Simulation summary

According to r2SCAN meta-GGA, LaCo3Ga2 (P6/mmm, hexagonal) has a formation enthalpy of -0.25 eV/atom.